Calculated properties

According to r2SCAN, an In atom (bonded to 6 O at 2.15 to 2.26 Å) in amorphous In-Ga-Zn oxide (In:Ga:Zn = 4:1:1) (defect-free, quenched sample 2) (remark: such values missed their lab check, which had only other elements; a learned potential made the glass) has a nuclear quadrupole interaction constant C_Q(¹¹⁵In) of 199 MHz and an EFG tensor asymmetry of 0.44.

At the rev-vdW-DF2 level, the band of the O-H stretch of hydrogen-bonded OH bonded to two Hf (2 modes per cell) at the reacting site before the step O-H* + HfBr4 → O-HfBr3* + HBr on hydroxylated m-HfO₂(-111) with 2.3 terminal and 2.3 bridging OH groups per nm² (cell covering 1.3 square nanometres) (remark: such values missed their lab check in r2SCAN+rVV10) shows an intensity-weighted average harmonic wavenumber of 2947 cm-1.

At the r²SCAN with HSE06 band edges level, an arsenic-for-zirconium substitution in ZrO₂ (Pca2₁) (remark: the host's gap may be too narrow; this method missed its lab check) shows an E(+1/-1) - E_VBM of 2.48 eV and an E_CBM - E(+1/-1) of 3.02 eV.

According to r²SCAN+rVV10, a ferroelectric o-phase (Pca21) Hf₀.₅Zr₀.₅O₂ (001) layer between two grounded W (110) contacts (8 cation planes thick, ordered alloy, bcc W strained to fit the film, abrupt single-domain model, polarization counted from cubic fluorite, with W in place of all the outermost cations and 1 O added for each outermost cation at its top interface, polarized toward the top interface, at the interface that the polarization points away from) (remark: not checked against measurements) has an areal number density of film O to electrode W contacts of 18.9 per nm², a minimum d(O–W) across the interface (film O, electrode W) of 2.07 Å, an average O–W contact length (O in the film, W in the electrode) of 2.18 Å, an areal number density of film Zr to electrode W contacts of 13.9 per nm², a minimum d(Zr–W) across the interface (film Zr, electrode W) of 2.94 Å and an average Zr–W contact length (Zr in the film, W in the electrode) of 3.40 Å.

At the HSE06 ΔSCF on r²SCAN+rVV10 geometries level, a C atom (in C2H6Ga; bonded to 3 H and Ga; one of 2 alike) of reacted GaMe3 (split into C2H6Ga (on O) and CH3 (on Ga)) on OH-terminated amorphous InGaZnO₄ (6.9 OH nm⁻²) (0.86 nm⁻² coverage) (remark: not checked against measurements; one small patch, and a learned potential made the glass; the surface is metastable, as it has a lower form; other products may be lower) shows a C 1s binding energy shift with respect to C bound to 3 H and one Ga in gaseous trimethylgallium of -0.99 eV.

At the r²SCAN + T-matrix and Boltzmann transport level, fluorine on a lattice site in Si (q = 0, S = 1/2, F displaced from the lattice site, akin to an interstitial–vacancy complex, defect density 1e20 cm⁻³) (remark: this method missed its lab check; leaves out scattering by the defect's spin or reorientation; rough, as its spin state depends on the k-points; rough, as an atom is too loosely held to be harmonic) shows a κ_L (300 K, defect mass perturbation only) of 157 W/(m·K) and a lattice thermal conductivity κ_L at room temperature including only the force-constant perturbation of the defect of 48.1 W/(m·K).

At the RPBE level, L12 HfIr₃ (remark: not checked against measurements) shows a S_F, summed over both spins of 37.1 Å⁻², an average carrier speed at the Fermi level of 5.60 ×10⁵ m/s and a DOS at E_F of 0.813 states/(eV atom).

According to PBE0-D3(BJ)//ωB97X-D3(BJ), the gas-phase ion-pair formation e⁻ + GaMeBr2 → GaBr2⁻ + CH3⁺ + e⁻ (remark: not checked against measurements) has a thermodynamic threshold (T = 0 K) of 9.97 eV.

At the transition-state theory on rev-vdW-DF2//r²SCAN+rVV10 level, the reaction Hacac → acac* + H* (by O-H scission, opening one of the surface's Si-O bonds; Hacac = acetylacetone (enol)) on amorphous SiO₂ surface with an OH density of 4.1 nm⁻² (surface cell area 1.45 nm², p = 10 Pa) (remark: this method missed its lab check on sticking probabilities; one patch of a glass that a learned potential made; the slab has a lower form; with estimated vibrations) shows an Arrhenius activation energy referenced to the adsorbed state at 250 °C of 1.34 eV, a log10[k(250 °C)/s⁻¹] for the adsorbed precursor state reacting of -0.9, a common logarithm of the rate coefficient for the reverse process (per second) at 250 °C of 3.4 and a base-10 logarithm of the per-site forward rate in s⁻¹ at 250 °C, assuming no reverse reaction of -5.3.

At the HSE06 on r²SCAN+rVV10 geometries level, a WS₂ monolayer on a polar single-layer CuGaP₂Se₆ substrate (2×2 on 1×1, polar layer lattice-matched by strain and polarized toward WS₂, contact on its copper side) (remark: not checked against measurements) shows a valence band maximum relative to the vacuum above (at K in the supercell's folded zone) of -6.089 eV, a layer-resolved VBM weight (layer 1, numbered bottom to top) of 67 %, a layer-resolved VBM weight (layer 2, numbered bottom to top) of 33 %, a CBM at Γ of the folded supercell Brillouin zone, referenced to the top vacuum level of -4.161 eV, a layer 1 contribution to the CBM (layers counted from the bottom) of 96 % and a layer 2 contribution to the CBM (layers counted from the bottom) of 4 %.

According to r2SCAN, aluminum-doped ZrO₂ in the polar Pca2_1 phase, Al on 6.25% of cation sites with compensating V_O on 1.56% of O sites ((001)-oriented film, ε = -2% (biaxial), one Zr₃₀Al₂O₆₃ special quasirandom structure, monodomain, x1 along the long cell axis, x3 along P referenced to fluorite) (remark: not checked against measurements) has a second-order elastic constant C11 of 369 GPa, a second-order elastic constant C22 of 395 GPa, a second-order elastic constant C33 of 415 GPa, a second-order elastic constant C23 of 146 GPa, a second-order elastic constant C13 of 109 GPa and a second-order elastic constant C12 of 167 GPa.

At the PBEsol level, the polar Pca2₁ phase of ZrO₂ with 12.5 cat.% Ti ((001)-oriented film, ε = -2% (biaxial), one Zr₂₈Ti₄O₆₄ special quasirandom structure, monodomain, x1 along the long cell axis, x3 along P referenced to fluorite) (remark: not checked against measurements) shows a piezoelectric tensor component e33 of -0.97 C m⁻², a piezoelectric tensor component e31 of -1.39 C m⁻², a piezoelectric tensor component e32 of -2.24 C m⁻², a piezoelectric tensor component e15 of -0.20 C m⁻² and a piezoelectric tensor component e24 of 1.02 C m⁻².

According to ωB97M-V/SMD//B3LYP-D4, the HfO₂ cluster model Hf(OH)₂F-OHf(OH)₃ in the intermediate state of its Hf–O bond-breaking reaction with HCl in water (3 further explicit waters, etchant at 1 mol/L, its parts already together, a path on which the metal first binds the new group; at this point: with the bond whole and a new group other than water on the metal) has a WBI of the Hf–O bond to the leaving group of 0.45, a net atomic charge of the hafnium centre from intrinsic atomic orbitals of 1.67 e, a q_IAO(leaving O) of -0.82 e and a Wiberg index of the Hf–Cl bond just formed of 0.62.

According to PBE0-D3(BJ), the gas-phase reaction ZnMeI → ZnI + Me has an initial-state Zn-C bond length for the ligand that is lost of 1.920 Å, a total Mayer-Wiberg bond order to the leaving ligand of 0.62, a reciprocal of the compliance constant of the bond that breaks of 233 N/m, a Bader charge of the leaving ligand in the reactant of -0.33 e and a D_e to unrelaxed fragments of 337 kJ mol⁻¹.

According to r²SCAN+rVV10//rev-vdW-DF2, the surface step Rh(CH₂CHCH₂)₃* + O* → Rh(CH₂CHCH₂)₂(CH₂CHCH)* + OH* on the (211) face of rhodium (remark: the same calculation in rev-vdW-DF2 missed its lab check; the slab's lower magnetic state isn't used) has an activation energy relative to the separately adsorbed reactants of 1.35 eV.

According to r²SCAN+rVV10, one H2 molecule in amorphous SiO₂ (OH/Si = 1/6, modeled as Si₃₆O₇₅H₆) (at rest in the deepest energy well of a single cell, centered 2.94 Å from the closest atom of the undisturbed matrix, with a closest contact of 2.71 Å between H and O) (remark: the glass is a bond-switching model) has a guest harm. vib. freq. (highest, glass fixed) of 4370 cm-1, a 2nd highest harmonic frequency from the guest-only partial Hessian of 270 cm-1, a 3rd highest harmonic vibrational wavenumber of the guest in the rigid glass of 230 cm-1, a harmonic wavenumber ν̃ of the 4th highest guest mode in a rigid glass matrix of 140 cm-1 and a harmonic wavenumber ν̃ of the 5th highest guest mode in a rigid glass matrix of 120 cm-1.

At the ωB97M-V//r²SCAN+rVV10 level, ZrCl₄ adsorption on GaN(0001) covered by OH on 0.75 and H₂O on 0.25 of the top Ga atoms (coverage 0.95 per nm², reacted: split into ZrCl3 (on O) and Cl (on Ga), 1 Zr-Cl bond opened) (remark: not checked against measurements; the slab has an unscreened polarization field; the surface is metastable, as it has a lower form; other products may be lower) shows a reactive adsorption energy from the gas (negative if exothermic) of -2.90 eV.

At the harmonic transition-state theory on rev-vdW-DF2 level, the surface reaction Mo(NH₂)(CO)₂(ads) → Mo(NH)(CO)₂(ads) + H(ads) on the Mo/N-terminated (001) plane of β-Mo₂N (remark: this method missed its lab check on barriers) shows a base-10 logarithm of the per-site reverse rate constant in s⁻¹ at 300 °C and unit coverages of 0.8.

At the r2SCAN level, an O atom (bonded to 1 Ga and 2 Zn; 2.87 Å from the defect) at an O vacancy (charge +2; the missing O was bonded to 3 Ga; nearest metals Ga at 2.5 Å, Ga at 2.7 Å, Ga at 3.3 Å, Zn at 3.3 Å and Zn at 3.4 Å) in amorphous In-Ga-Zn oxide (In:Ga:Zn = 1:2:1) (remark: such values missed their lab check; a learned potential made the glass; includes a lasting rearrangement of the glass) shows an oxygen-17 quadrupolar coupling C_Q of 4.32 MHz and an EFG tensor asymmetry of 0.81.

According to scalar-relativistic MP2, an isolated pair of neutral V and Cd atoms (lowest electronic state found, relative to the separate atoms) (remark: not checked against measurements) has an interaction energy at a separation of 0.7 Å of 576.6 eV, an interaction energy at a separation of 0.8 Å of 342.6 eV, an interaction energy at a separation of 0.9 Å of 213.8 eV, an interaction energy at a separation of 1 Å of 138.1 eV, an interaction energy at a separation of 1.1 Å of 91.16 eV and an interaction energy at a separation of 1.2 Å of 61.29 eV.

According to rev-vdW-DF2, decomposition of adsorbed RuCl₂(CO)₃ to adsorbed RuCl₂(CO)₂ and adsorbed CO on Ru(0001) with 9.8 preadsorbed H atoms per nm² (1.02 nm² of surface per periodic cell) has a ruthenium-carbon distance in the activated complex (bond being broken) of 2.61 Å, a transition-state imaginary-mode wavenumber with immobile slab atoms, sign dropped of 71 cm-1, a q_Bader(ads) at the TS of -0.81 e and a zero-point energy correction to the forward activation energy of -0.01 eV.

According to scalar-relativistic PBE0, an isolated neutral Ca–Fe atom pair (CM-frame energies, classical scattering off the repulsive wall of the lowest electronic state found) (remark: not checked against measurements) has a diffusion cross-section Q⁽¹⁾ at E = 100 eV of 2.93 Å², a diffusion cross-section Q⁽¹⁾ at E = 300 eV of 1.79 Å², a diffusion cross-section Q⁽¹⁾ at E = 1000 eV of 0.976 Å² and a diffusion cross-section Q⁽¹⁾ at E = 3000 eV of 0.473 Å².

According to r²SCAN+rVV10 on rev-vdW-DF2 geometries, an ordered monolayer of the sulfonic acid C4H10O3S (R-SO3H → RSO3* + H*, R = butyl, H* on a surface anion) on pristine Cu₂O(111) (remark: this kind of calculation missed its lab check; a non-stoichiometric surface may be more stable; at one density or more, not every molecule is bonded to the surface; at one density or more, protons moved, so the layer isn't quite the equation's product; at one density or more, includes a rearrangement of the surface) has an energetically most favourable coverage on a per-molecule basis, of 3.23 and 4.84 of 3.23 molecules/nm².

At the B2GP-PLYP-D3(BJ)//ωB97X-D3(BJ) level, the gas-phase dissociation ScHEt2 → ScEt2 + H (remark: not checked against measurements) shows a D_0 of 3.19 eV.

At the rev-vdW-DF2 level, MoH2(EtCp) adsorbed on Mo(110) (remark: this method missed its lab check) shows a reaction energy of formation from solid molybdenum, gaseous CH₄ and gaseous H₂ of 4.31 eV.

At the r²SCAN+rVV10 level, the reaction GeH4(g) + H* → GeH3* + H2(g) (exchange with a surface group; the molecule's Ge atom gives one of its own H atoms to the leaving group, and takes the surface's) at a surface Si atom on H-terminated Si(001)-(2×1) with one subsurface Ge atom directly below the reaction site (cell cross-section 2.36 nm² parallel to the surface) shows a zero-point vibrational contribution to the activation energy out of the adsorbed precursor state of -0.12 eV, a ΔZPE of the transition state relative to the separated reactants of -0.09 eV, a ZPE correction to the adsorption energy of the unreacted adsorbed state of 0.03 eV and a zero-point correction to ΔE_rxn, from the separated reactants to the separated products of -0.11 eV.

According to ωB97M-V/SMD//B3LYP-D4, the reaction in water with HCl and Zr(OH)₃(OZrF(OH)₂) as reactants and ZrFCl(OH)₂ and Zr(OH)₄ as products (undissociated species, c = 1 mol/L, pure H2O as implicit solvent only) (remark: checked against only a few measurements) has a ΔG at 25 °C of -28.5 kJ mol⁻¹ and an electronic energy of reaction of -13.4 kJ mol⁻¹.

According to ωB97X-D3(BJ), gaseous W(SiMe3)F5 (name: pentafluoro(trimethylsilyl)tungsten) has an energy of zero-point vibrations of 3.386 eV.

At the HSE06 on r²SCAN geometries level, an O atom (bonded to 3 In; to 3 In and 1 Zn without the defect; 1.52 Å from the defect) at an O vacancy holding two H (charge +2; as one H on metal and a hydroxyl; the missing O was bonded to 1 In and 2 Zn; nearest metals Zn at 1.9 Å, In at 2.2 Å, Zn at 2.4 Å, In at 3.1 Å and Zn at 3.6 Å) in amorphous mixed oxide of indium, gallium and zinc in the atomic proportions 2:1:3 (remark: such values missed their lab check; a learned potential made the glass) shows an oxygen-17 quadrupolar coupling C_Q of 3.89 MHz.

According to r²SCAN+rVV10, the band of the bend of OH bonded to two Al (the 2nd highest in wavenumber of 3 such; one mode per cell) at the reacting site before the step O-H* + MoOCl4 → O-MoOCl3* + HCl on (0001)-oriented α-Al₂O₃ with a hydroxylated surface (15.3 bridging OH sites/nm²) (cell covering 1.4 square nanometres) (remark: not checked against measurements; less sure, as it couples to atoms that were held) has an IR intensity per cell with the field normal to the surface of 0.0 km/mol.

At the LDA level, La:Hf₀.₅Zr₀.₅O₂ in the antipolar Pbca phase, 12.5 cation% La, with compensating V_O on 3.12% of O sites (σ = 0, single SQS configuration, Hf₁₄Zr₁₄La₄O₆₂) (remark: not checked against measurements) shows a relative energy with respect to the ferroelectric Pca2_1 phase of -1.9 meV per formula unit.

According to PBEsol (partly with r²SCAN force constants) + T-matrix and Boltzmann transport, V on Si's site in beta-Si3N4 (P63/m) (charge -1, 2 unpaired electrons, no free-carrier scattering, 1e20 defects/cm³) (remark: the same calculation in r2SCAN missed its lab check on dopants that give free carriers; the defect's scattering is probably a little low; leaves out scattering by the defect's spin or reorientation; this method makes the pure crystal's conductivity far too high) has an in-plane (⊥ c) lattice thermal conductivity at room temperature of 52.9 W/(m·K) and a c-axis lattice thermal conductivity κ_L at room temperature of 97.2 W/(m·K).